DFT-LDA gives antipolar orthorhombic Pbca HfO$_{2}$ with cation fractions of 3.12% lutetium and 3.12% niobium (stress-free, Hf$_{30}$LuNbO$_{64}$ SQS supercell, one configuration) (remark: not checked against measurements) an energy relative to the polar orthorhombic Pca2_1 phase of -18.8 meV per formula unit. r2SCAN meta-GGA predicts that Ga replacing Dy in cubic dysprosium(III) oxide (at the 8a Wyckoff position with 6 O nearest neighbours, average distance 2.28 Å) has a d$_{min}$(Ga–O), q = +2 of 1.92 angstrom, a Ga off-site displacement, q = +2 of 0.38 angstrom, a d$_{min}$(Ga–O), q = +1 of 2.00 angstrom and a Ga off-site displacement, q = +1 of 0.16 angstrom. transition-state theory on rev-vdW-DF2//r²SCAN+rVV10 predicts that the reaction N-H* + HfCp(OMe)3 → N-Hf(C5H5)(OMe)2* + MeOH (HfCp(OMe)3 = (cyclopentadienyl)trimethoxohafnium) at a full inhibitor layer of acetylacetone (enol) (bound by Hacac + NH2* → C5H7O2* + NH3; 3.4 per nm²) on a-Si$_{3}$N$_{4}$ surface bearing 4.3 NH$_{2}$ groups and 4.3 NH groups per nm² (in-plane cell area 1.16 nm², pressure of the gas 10 Pa) (remark: not checked against measurements; from a constrained structure, not a true saddle; its edge-sharing tetrahedra may be unusually reactive; one patch of a glass that a learned potential made; the slab has a lower form; with estimated vibrations) has a log10 of the rate constant from the adsorbed state in s⁻¹ at 250 °C of -35.8. DFT (PBEsol) predicts that YRh4B4 [P42/nmc] (r2SCAN structure) has a specific Sharvin conductance, (001) plane of 0.416 ×10¹⁵ S/m², a specific Sharvin conductance, (100) plane of 0.586 ×10¹⁵ S/m², a specific Sharvin conductance, (110) plane of 0.555 ×10¹⁵ S/m², a specific Sharvin conductance, (101) plane of 0.573 ×10¹⁵ S/m² and a specific Sharvin conductance, (111) plane of 0.565 ×10¹⁵ S/m². LDA on r²SCAN+rVV10 geometries gives La in place of Al at the 180° domain wall on (21-30) in wurtzite AlN (an IDB* with a kink every 2½ cells, whose step moves those kinks, charge 0, one defect per 82 Å² of wall) (remark: not checked against measurements; a deeper place may be missing) a defect binding energy at the domain wall, where positive values favour binding of 0.067 eV. detailed balance with unit sticking on optB88-vdW//rev-vdW-DF2 predicts that CH$_{2}$CCHCCH_ads on molybdenum (321) (remark: the same calculation in rev-vdW-DF2 missed its lab check on binding energies) has a log10 of the thermal desorption rate constant k$_{des}$ in s⁻¹ at 200 °C of -40.5, a log10 of the thermal desorption rate constant k$_{des}$ in s⁻¹ at 300 °C of -30.0 and a log10 of the thermal desorption rate constant k$_{des}$ in s⁻¹ at 400 °C of -22.6. r²SCAN with a full core hole gives an O atom (neighbours Ga at 1.80 Å (which has 4 O), Ga at 1.82 Å (4 O), Ga at 2.34 Å (4 O); 3.01 Å from the defect) at an O vacancy (charge 0; the missing O was bonded to 3 Ga; nearest metals Ga at 1.1 Å, Ga at 1.7 Å, Ga at 2.6 Å, Ga at 3.1 Å and Ga at 3.5 Å) in amorphous Ga$_{2}$O$_{3}$ (remark: such values missed their lab check; a learned potential made the glass) a defect-induced shift of the same atom's O K-edge onset of -0.78 eV and a centre-of-gravity shift of the O K-edge absorption spectrum with respect to the same atom in the defect-free cell of -0.32 eV. HSE06 on r²SCAN geometries predicts that a Zn atom (bonded to 5 O; 2.36 Å from the defect) at an O vacancy holding one H (charge +1; as H on metal; the missing O was bonded to 1 In, 1 Ga and 1 Zn; nearest metals In at 1.7 Å, Ga at 2.1 Å, Zn at 2.2 Å, Zn at 2.8 Å and Ga at 3.0 Å) in non-crystalline InGaZnO$_{4}$ formed by cooling at 3 kelvin per picosecond (remark: such values missed their lab check; a learned potential made the glass) has a ⁶⁷Zn NQCC (C_Q) of -15.7 MHz. PBEsol on HSE06 geometries predicts that N on O's site in α-quartz SiO2 [P3221] (charge +1, spin 1, about C1 symmetry, nucleus: O with 2 Si at 1.59 to 1.64 Å, 2.6 Å from the atom with the most spin) (remark: HSE06, which gave the structure, may spread the hole too far) has an isotropic ¹⁷O HFCC of -4.30 MHz, an axial component of the ¹⁷O hyperfine tensor, (A∥ − A$_{iso}$)/2 of -7.26 MHz, a ¹⁷O NQCC of -4.48 MHz and a N↑ − N↓ in the atom's Voronoi cell of 0.093 electrons. PBE0-D3(BJ)//ωB97X-D3(BJ) gives the gas-phase ion-pair formation e⁻ + ZrCl3(acac) → ZrCl3⁺ + acac⁻ + e⁻ (acac: acetylacetonato) (remark: not checked against measurements) a thermochemical threshold E$_{th}$(0 K) of 10.19 eV. ωB97M-V//ωB97X-D3(BJ) predicts that the gas-phase dissociative ionization e⁻ + Hf(NHMe)4 → Hf(NHMe)3 + NHMe⁺ (rearranged) + 2 e⁻ (remark: not checked against measurements) has a thermochemical threshold E$_{th}$(0 K) of 10.26 eV. ωB97M-V//r²SCAN+rVV10 gives the reaction La* + F* + iPrOH(g) → La(OiPr)* + HF(g) at a top La atom (originally bonded to 9 F) on LaF$_{3}$(0001) (1.33 nm² supercell) (remark: not checked against measurements) a ligand uptake energy (negative = exothermic) of 0.28 eV. RPBE//r²SCAN+rVV10 gives the reaction 2 N (adatoms) → N2(g) (desorption of a group V dimer) at two adatoms in neighbouring hollows (bare N and bare N) on clean GaN(0001) with N adatoms, strained by +3.0% in its plane (not counting the cost of moving one adatom there from the 2×2 pattern, 1.11 nm² cell) (remark: not checked against measurements; a spin crossing wasn't calculated; the surface rearranged as it relaxed) an E$_{a}$ of 2.43 eV. r²SCAN+rVV10//rev-vdW-DF2 predicts that EtCp–SiH$_{3}$ bond scission in adsorbed cyclo[C(CH$_{2}$CH$_{3}$)(SiH$_{3}$)CHCHCHCH] on Ni/Si-terminated NiSi(111) (both fragments adsorbed) (remark: not checked against measurements) has a Δ$_{r}$E for separately adsorbed species of -1.27 eV. RPBE on rescaled rev-vdW-DF2 geometries gives Ni in place of one Pd atom 2.3 Å below the Pd(111) surface (remark: the same calculation in rev-vdW-DF2 missed its lab check on pure metals; magnetic, but relaxed without spin) a Ni-for-Pd replacement energy (reference states: ferromagnetic solid for Ni, elemental solid for Pd) of 0.10 eV. ωB97M-V//ωB97X-D3(BJ) predicts that the gas-phase dissociation Ru(allyl)Br(CO)2⁻ → RuBr(CO)2⁻ + allyl (remark: not checked against measurements) has a dissociation energy (T = 0 K) of 1.76 eV.